Simulation summary

crystal & space group & system & theory & remark & result \\
\hline
Pca2_1 HfO$_2$:(Al,Gd) with 3.12% Al and 3.12% Gd on the cation sublattice and 1.56% charge-compensating V_O on the O sublattice & - & stress-free, one quasi-random Hf30AlGdO63 cell, uniform polarization reversal through the tetragonal structure & r2SCAN+rVV10 & the tetragonal structure is distorted & mean travel of the anions relative to the cations 0.522 Å; effective charge of an anion over its travel -1.94 e \\
reaction Ru(cyclo[C(C(CH3)2)CHCHC(CH3)CHCH])* → Ru* + cyclo[C(C(CH3)2)CHCHC(CH3)CHCH]* on Ru(10-11) & - & - & RPBE//rev-vdW-DF2 & this method puts whole depositions too far uphill & reaction energy (each species adsorbed separately) -0.10 eV \\
isolated slab with 6 metal-atom layers built from bulk P21/c Hf$_{0.5}$Zr$_{0.5}$O$_2$ in the (001) orientation & - & Hf and Zr in alternate planes, with 3 H2O taken up on each face per 27 Å² cell & r2SCAN+rVV10 & not checked against measurements; some molecules are loosely bound and turn easily; sensitive to the arrangement of H & spacing between cation layers 1 and 2 (counted from the face with the higher vacuum level) 2.561 Å; spacing between cation layers 2 and 3 (counted from the face with the higher vacuum level) 2.576 Å; spacing between cation layers 3 and 4 (counted from the face with the higher vacuum level) 2.592 Å; spacing between cation layers 4 and 5 (counted from the face with the higher vacuum level) 2.597 Å; spacing between cation layers 5 and 6 (counted from the face with the higher vacuum level) 2.598 Å \\
(2×2)-O_fcc/Ir(111) at θ_O = 0.25 & - & N atom (bonded to O of the surface) of reacted NF3 (split into NO (with O from the slab, with no bond to the surface) and 3 × F (on Ir)), coverage 0.98 per nm² & r2SCAN on r2SCAN+rVV10 geometries & other products may be lower & Bader charge of N (ground state) 1.06 e; Bader charge of N (with the core hole, counting its charge) 0.14 e; adsorbate's gain of Bader electrons with the core hole (which overstates the charge transfer) 1.85 \\
gas-phase ligand exchange Ti(N(CH3)2)4 + AlH3 → TiH(N(CH3)2)3 + AlH2(N(CH3)2) & - & - & r2SCAN-D4//ωB97X-D3(BJ) & not checked against measurements & reaction enthalpy at 298 K -1.5 kJ/mol \\
Os & P63/mmc & slip by 1/3[-12-10] on (10-10) & LDA on r2SCAN geometries & not checked against measurements; the true top may lie between two points & unstable stacking fault energy (also relaxed sideways) 1558 mJ/m² \\
bare Mo(110) slab & - & TaCl5 adsorbed, 1.12 nm² cell & RPBE//r2SCAN+rVV10 & not checked against measurements & molecular adsorption energy (negative if bound) -2.33 eV \\
bare Si(100) p(2x2) slab with tilted dimers & - & one impact of a neutral 75 eV Ar atom, incident along the normal, aimed at a point 0.1 Å from the highest Si atom, on a line that passes 0.10 Å from Si at the top and 1.82 Å from Si 1.4 Å below the top, slab at 0 K, depths below the host's highest atom, negative above it & r2SCAN molecular dynamics & one trajectory, not a mean & depth of the projectile (at 25.6 fs) -0.54 Å; depth of the projectile (at 48.5 fs) 0.00 Å; depth of the projectile (at 123 fs) 0.73 Å; depth of the projectile (at 207 fs) 0.46 Å; depth of the projectile (at 276 fs) -0.56 Å; depth of the projectile (at 333 fs) -1.75 Å \\
elementary step CH$_3$O* + * → HCHO* + H* on RuAl(100) with Al termination & - & - & harmonic transition-state theory on r2SCAN+rVV10//rev-vdW-DF2 & the same calculation in rev-vdW-DF2 missed its lab check on barriers; a structure isn't fully relaxed & log10 of the forward rate constant in s⁻¹ (200 °C) -2.1; log10 of the forward rate constant in s⁻¹ (300 °C) 0.6; log10 of the forward rate constant in s⁻¹ (400 °C) 2.4; log10 of the backward rate constant in s⁻¹ (300 °C, per site at unit coverages) 7.1 \\
m-ZrO$_2$(-111) with 4.5 bridging OH nm⁻², after Br substitution of 4.5 OH nm⁻² & - & removal of one surface atom as ZrBr4(g), 1.33 nm² cell & RPBE//r2SCAN+rVV10 & not checked against measurements; an upper bound & removal energy (at the easiest site found, with any ligands taken from the surface) 3.10 eV \\
hydroxylated monoclinic HfO2(-111), with 2.3 terminal OH and 2.3 bridging OH per nm² & - & C atom (bonded to 3 H and C) of intact adsorbed EtI, coverage 0.76 per nm² & PBEsol ΔSCF on r2SCAN+rVV10 geometries & not checked against measurements & core-level C 1s binding-energy shift (relative to C bonded to 3 H and C in gaseous EtI) -1.00 eV \\
zinc-blende InP & F-43m & Pb on In's site, charge +1, no free-carrier scattering & HSE06 (partly with r2SCAN force constants) + T-matrix and Boltzmann transport & the same calculation in r2SCAN missed its lab check on dopants that give free carriers; the defect's scattering is probably a little low & threshold defect concentration (lowering the lattice thermal conductivity at 300 K by 10%) 3.2e+18 cm⁻³; threshold defect concentration (lowering the lattice thermal conductivity at 300 K by 50%) 6.6e+19 cm⁻³ \\
low-density amorphous structure of InGaZnO$_4$ at 4.75 grams per cubic centimetre & - & Zn atom (bonded to 4 O; 2.41 Å from the defect) at interstitial H (charge +1; as a hydroxyl; nearest metals Zn at 2.4 Å, In at 2.5 Å, Zn at 2.8 Å, Zn at 2.9 Å and Ga at 3.2 Å) & r2SCAN & such values missed their lab check; a learned potential made the glass; includes a lasting rearrangement of the glass & quadrupole coupling C_Q of ⁶⁷Zn -29.4 MHz; field-gradient asymmetry η 0.36 \\
4H-silicon carbide & - & vacant carbon site complexed with substitutional titanium on the silicon site (Va$_{\mathrm{C}}$–Ti$_{\mathrm{Si}}$), 4H polytype, charge -1, spin 1/2, on the hexagonal site of C and the quasi-cubic site of Si, about Cs symmetry, nucleus: C with 4 Si at 1.88 to 1.90 Å, 6.33 Å from the atom with the most spin, mean of 2 alike & PBEsol on HSE06 geometries & - & isotropic ¹³C hyperfine coupling a 6.71 MHz; axial ¹³C hyperfine coupling b (A∥ = a + 2b) 0.89 MHz; net spin on the atom (in its Voronoi cell) 0.010 electrons \\
rock salt AlN with Zn on 25% of the cation sites and Si on 25% of the cation sites & - & stress-free, one quasi-random Al24Zn12Si12N48 cell & HSE06 on r2SCAN+rVV10 geometries & this method missed its lab check & computed band gap (counting any defect levels) 3.85 eV \\
α-quartz SiO2 & P3221 & B on Si's site next to Hf on Si's site, charge -1, atom: Hf with 4 O at 1.89 to 1.95 Å, part of the defect & r2SCAN ΔSCF & such values missed their lab check, which had only other elements; the frozen core may make Hf's shifts 10 to 20% too large & core-level Hf 4f binding-energy shift (relative to Hf on Si's site at charge 0) -1.17 eV; initial-state part of the Hf 4f shift (relative to Hf on Si's site at charge 0) -1.13 eV; final-state (screening) part of the Hf 4f shift (relative to Hf on Si's site at charge 0) -0.04 eV \\
CF$_2$C(O)CC(CF)O* fragmentation step giving CF$_2$C(O)CCO* + CF* on an Cu(111) slab & - & - & r2SCAN+rVV10//rev-vdW-DF2 & the same calculation in rev-vdW-DF2 missed its lab check & activation barrier from the adsorbed reactant 0.83 eV \\
reaction RuCp2(g) + SiCl4(g) + 7 H2(g) → RuSi(s) + 5 C2H4(g) + 4 HCl(g) & - & - & CCSD(T) with measured sublimation enthalpies and rev-vdW-DF2's formation energy of the solid & - & reaction enthalpy at 298 K 2.00 eV \\
AlN (aluminum nitride) & P6$_3$mc & Al-site Sb at an IDB* on the (10-10) plane, charge 0 & r2SCAN & - & Bader charge of Sb (on the site nearest the fault plane) 1.54 e; distance from Sb to its nearest atom (on the site nearest the fault plane) 2.143 Å; Bader charge of Sb (far from the fault) 1.49 e; distance from Sb to its nearest atom (far from the fault) 2.08 Å; relaxation volume (far from the fault) 12.1 Å³ \\
TiN(111), with a full layer of O in the places of the next N, and H on one O in three, carrying the product of O-H* + MoO2Cl2 → O-MoO2Cl* + HCl & - & reaction MoO2Cl* + H2 → MoHO2* + HCl, 0.93 nm² cell & optB88-vdW//r2SCAN+rVV10 & not checked against measurements & reaction energy (from the separated reactants to the separated products) 1.44 eV \\
solid Ga(C14H26N3)(Et)2 (C14H26N3 has SMILES CC(C)(C)NCc1ccc(CNC(C)(C)C)[n-]1) & - & molecular crystal, space group P21/c, 4 formula units per primitive cell, hypothetical packing copied from the Al analogue & PBE0-D4//rev-vdW-DF2 & the same calculation in rev-vdW-DF2 missed its lab check on differences between like compounds; the molecule's bonding changes as it leaves the crystal & static sublimation energy (no vibrations) 132.3 kJ/mol; sublimation enthalpy at 298 K (estimated as the static energy minus 2RT) 127.4 kJ/mol; D4 dispersion part of the static sublimation energy 134.0 kJ/mol \\
hydrogenated amorphous silicon carbonitride (SiCN:H) with 39% H (modelled as Si36N22C28H54) & - & reaction Si-CH3 + HCl → Si-Cl + CH4 of one molecule with one Si-CH3 bond, at one 1.87 Å bond picked as typical, with the attacked Si bonded to 1 H and 3 C, and the leaving C to 3 H and 1 Si at angles of 105°, 113° and 114° to the bond & r2SCAN on r2SCAN+rVV10 geometries & the same calculation in r2SCAN+rVV10 missed its lab check on reaction energies; the glass is a bond-switching model & reaction energy (from the free gas and the empty glass, with the by-product removed to the gas, negative if favourable) -1.23 eV \\
TiC (titanium carbide) & Fm-3m & random distribution of Si on the Ti sublattice, 5.8 per 100 lattice sites, or 12% of the Ti sites & r2SCAN on PBEsol geometries & - & rough share of the projected density of states at the Fermi level (on Ti) 66 %; rough share of the projected density of states at the Fermi level (on C) 33 %; rough share of the projected density of states at the Fermi level (on Si) 1 % \\
β-Si$_3$N$_4$(0001) with 6.0 NH$_2$/nm² and 6.0 NH/nm² & - & band of the twist of NH2 bonded to Hf and Si (mixed with the wag of NH2 bonded to Hf and Si; the higher in wavenumber of 2 such; one mode per cell) at the reacting site after the step N-HfCl3* + NH3 → N-HfCl2(NH2)* + HCl (earlier: HfCl4 binds at N-H and loses Cl as HCl), 1.5 nm² cell & r2SCAN+rVV10 & the product may have lower forms & share of the named motion in the band 66 % \\